With r2SCAN+rVV10, we obtain for a surface Ir atom (bonded to 9 Ir, and to Cl of the adsorbate; 1.2 Å below the adsorbate-free surface's top heavy atom) beside intact adsorbed MoOCl4 on Ir(111) with one fcc-bound O atom per four top-layer Ir atoms (2×2 periodicity) (coverage = 0.98/nm2) (remark: at best metastable, as a reacted form is lower) a shortest bond length Ir-Ir of 2.68 Å, a longest bond length Ir-Ir of 2.76 Å and a bond length Ir-Cl (to the adsorbate) of 2.43 Å.